Computed values

## amorphous SiO2–P2O5 (87.6 mol% SiO2, 12.4 mol% P2O5)
r2SCAN+rVV10 results
remark: a learned potential made the glass
harmonic specific heat at 100 K: 0.265 J/(g K)
harmonic specific heat at 150 K: 0.412 J/(g K)
harmonic specific heat at 200 K: 0.537 J/(g K)
harmonic specific heat at 250 K: 0.642 J/(g K)
harmonic specific heat at 300 K: 0.731 J/(g K)
harmonic specific heat at 400 K: 0.868 J/(g K)

## amorphous (Al2O3)0.435(Nb2O5)0.304(TiO2)0.261
r2SCAN+rVV10 results
remark: a learned potential made the glass
harmonic specific heat at 100 K: 0.209 J/(g K)
harmonic specific heat at 150 K: 0.341 J/(g K)
harmonic specific heat at 200 K: 0.450 J/(g K)
harmonic specific heat at 250 K: 0.536 J/(g K)
harmonic specific heat at 300 K: 0.602 J/(g K)
harmonic specific heat at 400 K: 0.690 J/(g K)

## amorphous (Nb2O5)0.611(Ta2O5)0.159(TiO2)0.23
r2SCAN+rVV10 results
remark: a learned potential made the glass; the cells have voids
harmonic specific heat at 500 K: 0.531 J/(g K)
harmonic specific heat at 600 K: 0.550 J/(g K)

## Co72Ta11Fe10Zr7 glass (at.%)
r2SCAN results
remark: a learned potential made the glass; some cells are partly ordered
harmonic specific heat at 100 K: 0.197 J/(g K)
harmonic specific heat at 150 K: 0.257 J/(g K)
harmonic specific heat at 200 K: 0.287 J/(g K)
harmonic specific heat at 250 K: 0.303 J/(g K)
harmonic specific heat at 300 K: 0.312 J/(g K)
harmonic specific heat at 400 K: 0.322 J/(g K)

## amorphous Ga12Ge26As31Se31 (at.%)
r2SCAN+rVV10 results
remark: a learned potential made the glass
harmonic specific heat at 500 K: 0.326 J/(g K)
harmonic specific heat at 600 K: 0.328 J/(g K)

## amorphous C56Si26H18 (mass density 2.434 g cm⁻³)
r2SCAN+rVV10 results
remark: a learned potential made the glass
harmonic specific heat at 500 K: 1.18 J/(g K)
harmonic specific heat at 600 K: 1.29 J/(g K)

## amorphous Co62Cr20Si18
r2SCAN results
remark: a learned potential made the glass; some cells are partly ordered
harmonic specific heat at 500 K: 0.462 J/(g K)
harmonic specific heat at 600 K: 0.467 J/(g K)

## amorphous In2O3–SnO2–Ga2O3 (65.8 mol% In2O3, 29.1 mol% SnO2, 5.1 mol% Ga2O3)
r2SCAN+rVV10 results
remark: a learned potential made the glass
harmonic specific heat at 100 K: 0.164 J/(g K)
harmonic specific heat at 150 K: 0.238 J/(g K)
harmonic specific heat at 200 K: 0.295 J/(g K)
harmonic specific heat at 250 K: 0.337 J/(g K)
harmonic specific heat at 300 K: 0.366 J/(g K)
harmonic specific heat at 400 K: 0.403 J/(g K)

## amorphous Hf0.41Al0.39Si0.2O0.81N0.66
r2SCAN+rVV10 results
remark: a learned potential made the glass
harmonic specific heat at 100 K: 0.132 J/(g K)
harmonic specific heat at 150 K: 0.208 J/(g K)
harmonic specific heat at 200 K: 0.275 J/(g K)
harmonic specific heat at 250 K: 0.329 J/(g K)
harmonic specific heat at 300 K: 0.372 J/(g K)
harmonic specific heat at 400 K: 0.431 J/(g K)

## amorphous Ge44As24Se32 (at.%)
r2SCAN+rVV10 results
remark: a learned potential made the glass
harmonic specific heat at 500 K: 0.325 J/(g K)
harmonic specific heat at 600 K: 0.327 J/(g K)

## amorphous Ge18In16Se37S29
r2SCAN+rVV10 results
remark: a learned potential made the glass
harmonic specific heat at 100 K: 0.223 J/(g K)
harmonic specific heat at 150 K: 0.275 J/(g K)
harmonic specific heat at 200 K: 0.304 J/(g K)
harmonic specific heat at 250 K: 0.320 J/(g K)
harmonic specific heat at 300 K: 0.330 J/(g K)
harmonic specific heat at 400 K: 0.341 J/(g K)

## amorphous Si73La27 oxide
r2SCAN+rVV10 results
remark: a learned potential made the glass
harmonic specific heat at 100 K: 0.217 J/(g K)
harmonic specific heat at 150 K: 0.321 J/(g K)
harmonic specific heat at 200 K: 0.403 J/(g K)
harmonic specific heat at 250 K: 0.471 J/(g K)
harmonic specific heat at 300 K: 0.526 J/(g K)
harmonic specific heat at 400 K: 0.608 J/(g K)

## amorphous (SnO2)0.683(In2O3)0.242(WO3)0.075
r2SCAN+rVV10 results
remark: a learned potential made the glass
harmonic specific heat at 500 K: 0.424 J/(g K)
harmonic specific heat at 600 K: 0.438 J/(g K)

## amorphous (HfO2)0.54(SiO2)0.402(Al2O3)0.058
r2SCAN+rVV10 results
remark: a learned potential made the glass
harmonic specific heat at 100 K: 0.146 J/(g K)
harmonic specific heat at 150 K: 0.221 J/(g K)
harmonic specific heat at 200 K: 0.282 J/(g K)
harmonic specific heat at 250 K: 0.330 J/(g K)
harmonic specific heat at 300 K: 0.368 J/(g K)
harmonic specific heat at 400 K: 0.422 J/(g K)

## amorphous Ge30Te26Se20S24 (at.%)
r2SCAN+rVV10 results
remark: a learned potential made the glass
harmonic specific heat at 500 K: 0.309 J/(g K)
harmonic specific heat at 600 K: 0.312 J/(g K)

## amorphous C85Si15 (mass density 2.106 g cm⁻³)
r2SCAN+rVV10 results
remark: a learned potential made the glass
harmonic specific heat at 100 K: 0.181 J/(g K)
harmonic specific heat at 150 K: 0.342 J/(g K)
harmonic specific heat at 200 K: 0.503 J/(g K)
harmonic specific heat at 250 K: 0.652 J/(g K)
harmonic specific heat at 300 K: 0.785 J/(g K)
harmonic specific heat at 400 K: 1.01 J/(g K)

## amorphous (ZnO)0.529(In2O3)0.149(SiO2)0.172(MgO)0.149
r2SCAN+rVV10 results
remark: a learned potential made the glass
harmonic specific heat at 100 K: 0.217 J/(g K)
harmonic specific heat at 150 K: 0.316 J/(g K)
harmonic specific heat at 200 K: 0.391 J/(g K)
harmonic specific heat at 250 K: 0.447 J/(g K)
harmonic specific heat at 300 K: 0.489 J/(g K)
harmonic specific heat at 400 K: 0.543 J/(g K)

## amorphous Ni50B40Mo10
r2SCAN results
remark: a learned potential made the glass
harmonic specific heat at 500 K: 0.526 J/(g K)
harmonic specific heat at 600 K: 0.540 J/(g K)

## amorphous Ga8Ge26Te66 (at.%)
r2SCAN+rVV10 results
remark: a learned potential made the glass
harmonic specific heat at 500 K: 0.227 J/(g K)
harmonic specific heat at 600 K: 0.228 J/(g K)

## amorphous Al63Sc23Si14 oxynitride with 50% N
r2SCAN+rVV10 results
remark: a learned potential made the glass
harmonic specific heat at 500 K: 0.934 J/(g K)
harmonic specific heat at 600 K: 0.984 J/(g K)

## Co68B22C10 glass (at.%)
r2SCAN results
remark: a learned potential made the glass
harmonic specific heat at 100 K: 0.216 J/(g K)
harmonic specific heat at 150 K: 0.320 J/(g K)
harmonic specific heat at 200 K: 0.389 J/(g K)
harmonic specific heat at 250 K: 0.436 J/(g K)
harmonic specific heat at 300 K: 0.468 J/(g K)
harmonic specific heat at 400 K: 0.507 J/(g K)

## amorphous B37H32C31 at 2.208 g/cm³
r2SCAN+rVV10 results
remark: a learned potential made the glass; the glass is under strong stress
harmonic specific heat at 100 K: 0.173 J/(g K)
harmonic specific heat at 150 K: 0.377 J/(g K)
harmonic specific heat at 200 K: 0.606 J/(g K)
harmonic specific heat at 250 K: 0.842 J/(g K)
harmonic specific heat at 300 K: 1.07 J/(g K)
harmonic specific heat at 400 K: 1.47 J/(g K)

## amorphous (Al2O3)0.242(BaO)0.311(ZrO2)0.248(SiO2)0.199
r2SCAN+rVV10 results
remark: a learned potential made the glass
harmonic specific heat at 100 K: 0.204 J/(g K)
harmonic specific heat at 150 K: 0.300 J/(g K)
harmonic specific heat at 200 K: 0.377 J/(g K)
harmonic specific heat at 250 K: 0.438 J/(g K)
harmonic specific heat at 300 K: 0.486 J/(g K)
harmonic specific heat at 400 K: 0.551 J/(g K)

## amorphous Si20Te27S53 (at.%)
r2SCAN+rVV10 results
remark: a learned potential made the glass
harmonic specific heat at 500 K: 0.413 J/(g K)
harmonic specific heat at 600 K: 0.420 J/(g K)